DFT results

Cl-covered Si(001)-2×1, neutral P atom on Si's site, 2.36 nm² cell by RPBE//r²SCAN+rVV10 (remark: r2SCAN+rVV10 missed its lab check) → E_seg(9→6), negative = favourable 0.00 eV, segregation energy from the ninth atomic layer to the top atomic layer, with that site's Cl gone to the gas as ½ Cl2 (negative if favourable) 0.64 eV
Be atom dissolved interstitially in amorphous Si₃N₄, net charge 0, mean of per-cell minimum-energy sites by HSE06 on r²SCAN geometries (remark: not checked against measurements; a learned potential made the glass; the guest binds to a flaw of the glass in some cells) → dissolution energy with respect to a free Be atom -4.26 eV
wurtzite gallium nitride (No. 186), Coᵢ center, charge +2, spin 3/2, about C3v symmetry, nucleus: Co with 3 N at 2.04 Å and 6 Ga at 2.32 to 2.58 Å, part of the defect and with the most spin by PBEsol on HSE06 geometries (remark: not checked against measurements) → cobalt-59 electric quadrupole coupling constant eQV_zz/h 96.1 MHz
clean germanium (100) surface with p(2×2) dimer buckling, band of the Ge-Cl stretch of Cl bonded to Ge (one mode per cell) at the reacting site after the step HfCl4 → HfCl3* + Cl*, A_cell = 1.3 nm² by rev-vdW-DF2 (remark: the product may have lower forms) → wave number (harmonic) 343 cm⁻¹
clean Ru(0001), band of the C-C stretch of CH bonded to two C and Ru (mixed with the bend of CH bonded to two C and Ru; the highest in wavenumber of 4 such; 2 modes per cell) at the reacting site after the step aniline → NHPh* + H* (aniline dissociates at a bond to H), A_cell = 1.0 nm² by r²SCAN+rVV10 (remark: not checked against measurements; the product may have lower forms) → surface-normal component of the infrared intensity per cell 1.0 km/mol
amorphous In-Ga-Zn oxide (In:Ga:Zn = 1:1:4), O atom (bonded to 1 In and 2 Zn; 2.98 Å from the defect) at interstitial H (charge +1; as a hydroxyl; nearest metals Zn at 2.5 Å, Zn at 2.5 Å, Zn at 2.6 Å, Zn at 2.7 Å and Ga at 3.2 Å) by r²SCAN (remark: such values missed their lab check; a learned potential made the glass) → ¹⁷O quadrupolar coupling constant C_Q -3.28 MHz, quadrupolar asymmetry parameter η_Q 0.81
hydroxylated monoclinic HfO2(-111), with 2.3 terminal OH and 2.3 bridging OH per nm², O atom (bonded to C, and to Hf of the surface; O-C 1.17 Å, O-surface Hf 2.52 Å; one of 2 alike) of intact adsorbed Mo(CO)6, coverage 0.76 per nm² by HSE06 ΔSCF on r²SCAN+rVV10 geometries (remark: its lab check passed, but had no case like this; a bond of the surface opens) → BE(O 1s) relative to E_vac of the surface prior to adsorption (single-line experimental calibration) 538.18 eV, O 1s chemical shift referenced to the substrate's own O 1s line 2.99 eV
amorphous In-Ga-Zn oxide (In:Ga:Zn = 2:3:1), In atom (neighbours O at 2.10, 2.16, 2.20 and 2.32 Å; nearest metal Ga at 3.02 Å; 2.14 Å from the defect) with the most spin in its sphere at an O vacancy (charge +1; the missing O was bonded to 1 In, 1 Ga and 1 Zn; nearest metals Ga at 1.7 Å, Zn at 2.0 Å, In at 2.1 Å, In at 3.2 Å and Zn at 3.5 Å) by HSE06 on r²SCAN geometries (remark: not checked against measurements; a learned potential made the glass; this method's Ga and In couplings were 30 to 70% too small in two measured radicals; the isotropic part lacks core polarization; this form is never the stable one in HSE06) → ¹¹⁵In Fermi contact hyperfine coupling 5731 MHz, ¹¹⁵In hyperfine interaction along the principal axis of weakest coupling 5626 MHz, principal value of A(¹¹⁵In) with the second-largest magnitude 5628 MHz, principal ¹¹⁵In hyperfine coupling constant of greatest magnitude 5938 MHz